Crystal, Symmetry, System, Theory, Result
Ca2La7Ni3N9, C2/m, (100) surface, r²SCAN, E_surf 0.70 J/m^2
AgMoSi₂, "P4/nmm, no. 129", no spin, r²SCAN, enthalpy of formation -0.22 eV per atom
huebnerite MnO₄W, -, -, r²SCAN+U, shear modulus 55 GPa; Young's modulus 145 GPa
AlFeO₆Sc₂(112̄0), "P31m, no. 157", -, r²SCAN+U, E_surf 1.24 J/m^2
Li₂S(0001), "P3̄m1, no. 164", -, r²SCAN, valence band maximum below the vacuum level 4.38 eV
B₈Ta₄V₅, "I4/m, no. 87", -, r²SCAN, bulk modulus 277 GPa
Mo₂O₅Zr, "C2/m, no. 12", -, r²SCAN, volume 12.8 A^3/atom
CdHfLi₂MgO₅, "C2, no. 5", -, r²SCAN, volume 10.6 A^3/atom
Ni₂O₅Zn₂, "Cm, no. 8", -, r²SCAN+U, enthalpy of formation -1.28 eV per atom
Cu₂N₄SiSn₃, "P3, no. 143", -, r²SCAN+rVV10, enthalpy of formation -0.23 eV per atom
AgBBr4, I-4, -, derived from r²SCAN and from the RPA on the volume (on r²SCAN's orbitals), RPA contraction 4.9 %
HfCuSi, Pnma, (101) surface, r²SCAN, E_surf 2.10 J/m^2